Sc4Pd2CuIn (R-3m), (10-10) surface, 4.1 Å film by r²SCAN -> ⟨dNN⟩ 2.655 Å, separation of the film's two opposite outermost atomic planes 3.324 Å, min. internuclear distance 2.495 Å
ZrIn2, (001) thin film, about 14 Å thick, with Zn for the outermost In by GGA-PBEsol -> ⟨dNN⟩ 2.978 Å, thickness excluding van der Waals radii 11.08 Å, substituent–host nearest-neighbor distance in the film 3.032 Å
Hf2CuGa (Fm-3m), (110) surface, 6.9 Å film by r²SCAN -> ⟨dNN⟩ 2.732 Å, separation of the film's two opposite outermost atomic planes 5.467 Å, min. internuclear distance 2.685 Å
Nb3Cr (Fm-3m, cubic), (110) face, 9.0 Å film by r²SCAN -> ⟨dNN⟩ 2.618 Å, separation of the film's two opposite outermost atomic planes 6.849 Å, min. internuclear distance 2.521 Å
CuAl2Se3I (Cm), (010) surface, 7.8 Å film by r²SCAN -> ⟨dNN⟩ 2.354 Å, separation of the film's two opposite outermost atomic planes 6.586 Å, min. internuclear distance 2.257 Å
TiV5 (C2/m, monoclinic), (110) face, 7.3 Å film by r²SCAN -> ⟨dNN⟩ 2.394 Å, separation of the film's two opposite outermost atomic planes 5.690 Å, min. internuclear distance 2.315 Å
WMo2Si6 (Fmmm, orthorhombic), (010) face, 7.8 Å film by r²SCAN -> ⟨dNN⟩ 2.518 Å, separation of the film's two opposite outermost atomic planes 6.260 Å, min. internuclear distance 2.504 Å
VPtGa (I4mm, tetragonal), (110) face, 5.9 Å film by r²SCAN -> ⟨dNN⟩ 2.532 Å, separation of the film's two opposite outermost atomic planes 4.504 Å, min. internuclear distance 2.494 Å
TiTa2 (I4/mmm, tetragonal), (110) face, 13.9 Å film by r²SCAN -> ⟨dNN⟩ 2.748 Å, separation of the film's two opposite outermost atomic planes 11.54 Å, min. internuclear distance 2.705 Å
Ta3NbV (C2/m, monoclinic), (100) face, 6.6 Å film by r²SCAN -> ⟨dNN⟩ 2.683 Å, separation of the film's two opposite outermost atomic planes 5.186 Å, min. internuclear distance 2.630 Å
NiCuTe (F-43m, cubic), (110) face, 10.2 Å film by GGA-PBEsol -> ⟨dNN⟩ 2.444 Å, separation of the film's two opposite outermost atomic planes 8.738 Å, min. internuclear distance 2.376 Å
BiSbSeTe2 (R3m, rhombohedral), isolated sheet, 2 layers by rev-vdW-DF2 -> ⟨dNN⟩ 3.000 Å, thickness excluding van der Waals radii 17.16 Å, average layer spacing d_avg 9.615 Å
Ti4VGa5 (P4/mmm, tetragonal), (110) face, 5.8 Å film by r²SCAN (remark: doubtful) -> ⟨dNN⟩ 2.759 Å, separation of the film's two opposite outermost atomic planes 4.068 Å, min. internuclear distance 2.678 Å
VPt3, (001) thin film, about 9 Å thick ({0001} on the underlying hexagonal axes), with Pd for the outermost Pt by GGA-PBEsol -> ⟨dNN⟩ 2.609 Å, thickness excluding van der Waals radii 6.691 Å, substituent–host nearest-neighbor distance in the film 2.666 Å
BaAg4Sb2 (P42/mnm), (001) surface, 11.2 Å film by r²SCAN -> ⟨dNN⟩ 2.871 Å, separation of the film's two opposite outermost atomic planes 9.676 Å, min. internuclear distance 2.739 Å
MnCo (P-3m1, trigonal), (10-10) face, 6.3 Å film by GGA-PBEsol (remark: doubtful) -> ⟨dNN⟩ 2.371 Å, separation of the film's two opposite outermost atomic planes 4.884 Å, min. internuclear distance 2.331 Å
Ba2CaIn2Sb4 (C2/m, monoclinic), (010) face, 10.2 Å film by r²SCAN -> ⟨dNN⟩ 3.026 Å, separation of the film's two opposite outermost atomic planes 8.424 Å, min. internuclear distance 2.832 Å
Cs2LiSb (Cmcm, orthorhombic), (010) face, 8.7 Å film by HSE -> ⟨dNN⟩ 3.089 Å, separation of the film's two opposite outermost atomic planes 8.234 Å, min. internuclear distance 2.590 Å
Ta2NiGe (P21/m, monoclinic), (010) face, 3.6 Å film by r²SCAN -> ⟨dNN⟩ 2.447 Å, separation of the film's two opposite outermost atomic planes 2.336 Å, min. internuclear distance 2.301 Å
Sr2PtAl (R3m, rhombohedral), (11-20) face, 10.8 Å film by r²SCAN -> ⟨dNN⟩ 2.788 Å, separation of the film's two opposite outermost atomic planes 8.805 Å, min. internuclear distance 2.400 Å
NbW2Mo3 (Cmmm, orthorhombic), (010) face, 19.0 Å film by r²SCAN -> ⟨dNN⟩ 2.701 Å, separation of the film's two opposite outermost atomic planes 17.21 Å, min. internuclear distance 2.625 Å
Sc2RuIr, (110) thin film, about 9 Å thick, with Co for the outermost Ir by GGA-PBEsol -> ⟨dNN⟩ 2.624 Å, thickness excluding van der Waals radii 6.675 Å, substituent–host nearest-neighbor distance in the film 2.528 Å
TiMo (Pmmn, orthorhombic), (001) face, 8.9 Å film by r²SCAN -> ⟨dNN⟩ 2.645 Å, separation of the film's two opposite outermost atomic planes 6.588 Å, min. internuclear distance 2.567 Å
SrCaAg (C2/m, monoclinic), (110) face, 8.1 Å film by GGA-PBEsol -> ⟨dNN⟩ 3.044 Å, separation of the film's two opposite outermost atomic planes 7.049 Å, min. internuclear distance 2.885 Å
Pt7Cu4 (P-1, triclinic), (010) face, 4.6 Å film by r²SCAN -> ⟨dNN⟩ 2.542 Å, separation of the film's two opposite outermost atomic planes 3.611 Å, min. internuclear distance 2.494 Å
Rb3As2 (C2/c, monoclinic), (110) face, 12.6 Å film by r²SCAN -> ⟨dNN⟩ 3.056 Å, separation of the film's two opposite outermost atomic planes 10.63 Å, min. internuclear distance 2.373 Å
Ta5Mo4 (I4/mmm, tetragonal), (100) face, 9.6 Å film by r²SCAN -> ⟨dNN⟩ 2.690 Å, separation of the film's two opposite outermost atomic planes 8.175 Å, min. internuclear distance 2.573 Å
IrPtSi (F-43m, cubic), (110) face, 6.0 Å film by r²SCAN -> ⟨dNN⟩ 2.406 Å, separation of the film's two opposite outermost atomic planes 3.988 Å, min. internuclear distance 2.378 Å
rutile-type iridium oxide, (100) face, 6.7 Å film by GGA-PBEsol -> ⟨dNN⟩ 1.947 Å, separation of the film's two opposite outermost atomic planes 6.496 Å, min. internuclear distance 1.943 Å
HfAuN (R-3m, rhombohedral), (11-20) face, 10.5 Å film by r²SCAN -> ⟨dNN⟩ 2.313 Å, separation of the film's two opposite outermost atomic planes 8.971 Å, min. internuclear distance 2.025 Å
Au2Ag7Ga2 (C2/m, monoclinic), (010) face, 12.0 Å film by r²SCAN -> ⟨dNN⟩ 2.644 Å, separation of the film's two opposite outermost atomic planes 11.45 Å, min. internuclear distance 2.525 Å
BaSnF6 (Fm-3m), (001) surface, 4.5 Å film by HSE -> ⟨dNN⟩ 2.050 Å, separation of the film's two opposite outermost atomic planes 3.841 Å, min. internuclear distance 1.920 Å